Computed values

H interstitial in low-density amorphous InGaZnO4 (4.75 g/cm³) (168-atom sample no. 4) was studied in r2SCAN + transition-state theory (remark: a learned potential made the glass; the activation energy is too high, to judge by measurements), where its activation energy of the defect's diffusivity at charge +1, 100 to 400 °C equals 1.28 eV and its log10 of the pre-exponential factor of the diffusion coefficient in cm²/s, q = +1, from 100 to 400 °C equals -1.6.

Within r2SCAN + transition-state theory, an O vacancy in amorphous In-Ga-Zn oxide (In:Ga:Zn = 5:1:6) (162-atom sample no. 7) (remark: a learned potential made the glass; not checked against measurements; corrected for the glass's own relaxation) is found to have an activation energy of the defect's diffusivity at charge +2, 100 to 400 °C of 1.14 eV and a log10 of the pre-exponential factor of the diffusion coefficient in cm²/s, q = +2, from 100 to 400 °C of -1.7.

Within DD-PBE0 + transition-state theory with r2SCAN prefactors, V_O in amorphous In-Ga-O (In:Ga = 3:1 at. ratio) (180-atom sample no. 7) (remark: a learned potential made the glass; not checked against measurements) is found to have an activation energy of the defect's diffusivity at charge +2, 100 to 400 °C of 1.51 eV and a log10 of the pre-exponential factor of the diffusion coefficient in cm²/s, q = +2, from 100 to 400 °C of -3.3.

H_i defect in amorphous Ga-Zn oxide, cation ratio Ga:Zn = 2:1 (168-atom sample no. 1) was studied in DD-PBE0 + transition-state theory with r2SCAN prefactors (remark: a learned potential made the glass; the activation energy is too high, to judge by measurements), where its activation energy of the defect's diffusivity at charge +1, 100 to 400 °C equals 1.33 eV and its log10 of the pre-exponential factor of the diffusion coefficient in cm²/s, q = +1, from 100 to 400 °C equals -0.3.

Within HSE06 (relaxed in HSE06) + transition-state theory with r2SCAN prefactors, vacant O site in amorphous In–Ga–Zn oxide (In:Ga:Zn = 1:4:1) (174-atom sample no. 6) (remark: a learned potential made the glass; not checked against measurements; the highest saddle's energy is only estimated) is found to have an activation energy of the defect's diffusivity at charge +2, 100 to 400 °C of 1.66 eV and a log10 of the pre-exponential factor of the diffusion coefficient in cm²/s, q = +2, from 100 to 400 °C of -1.4.

V_O in amorphous In-Zn-O (In:Zn = 5:1 at. ratio) (174-atom sample no. 7) was studied in HISS + transition-state theory with r2SCAN prefactors (remark: a learned potential made the glass; not checked against measurements; the highest saddle's energy is only estimated; corrected for the glass's own relaxation), where its activation energy of the defect's diffusivity at charge +2, 100 to 400 °C equals 0.91 eV and its log10 of the pre-exponential factor of the diffusion coefficient in cm²/s, q = +2, from 100 to 400 °C equals -1.2.

H interstitial in 10:1:1 (In:Ga:Zn) amorphous In-Ga-Zn oxide (177-atom sample no. 4) was studied in HSE06 (relaxed in HSE06) + transition-state theory with r2SCAN prefactors (remark: a learned potential made the glass; the activation energy is too high, to judge by measurements), where its activation energy of the defect's diffusivity at charge +1, 100 to 400 °C equals 1.44 eV and its log10 of the pre-exponential factor of the diffusion coefficient in cm²/s, q = +1, from 100 to 400 °C equals -2.1.

V_O in amorphous In-Zn-O (In:Zn = 1:1 at. ratio) (162-atom sample no. 3) was studied in HISS + transition-state theory with r2SCAN prefactors (remark: a learned potential made the glass; not checked against measurements; the highest saddle's energy is only estimated), where its activation energy of the defect's diffusivity at charge +2, 100 to 400 °C equals 1.23 eV and its log10 of the pre-exponential factor of the diffusion coefficient in cm²/s, q = +2, from 100 to 400 °C equals -2.0.

H_i in amorphous Ga2O3 (180-atom sample no. 7) was studied in DD-PBE0 + transition-state theory with r2SCAN prefactors (remark: a learned potential made the glass; the activation energy is too high, to judge by measurements), where its activation energy of the defect's diffusivity at charge +1, 100 to 400 °C equals 1.24 eV and its log10 of the pre-exponential factor of the diffusion coefficient in cm²/s, q = +1, from 100 to 400 °C equals -1.7.

H_i defect in amorphous In-Zn oxide, cation ratio In:Zn = 1:3 (153-atom sample no. 3) was studied in r2SCAN + transition-state theory (remark: a learned potential made the glass; the activation energy is too high, to judge by measurements), where its activation energy of the defect's diffusivity at charge +1, 100 to 400 °C equals 1.45 eV and its log10 of the pre-exponential factor of the diffusion coefficient in cm²/s, q = +1, from 100 to 400 °C equals -0.8.

Within r2SCAN + transition-state theory, V_O in amorphous In-Ga-O (In:Ga = 1:2 at. ratio) (180-atom sample no. 2) (remark: a learned potential made the glass; not checked against measurements; corrected for the glass's own relaxation) is found to have an activation energy of the defect's diffusivity at charge +2, 100 to 400 °C of 1.40 eV and a log10 of the pre-exponential factor of the diffusion coefficient in cm²/s, q = +2, from 100 to 400 °C of -1.2.

H interstitial in 2:2:1 (In:Ga:Zn) amorphous In-Ga-Zn oxide (mean over samples) was studied in HSE06 + transition-state theory with r2SCAN prefactors (remark: a learned potential made the glass; the activation energy is too high, to judge by measurements), where its activation energy of the defect's diffusivity at charge +1, 100 to 400 °C equals 1.27 eV.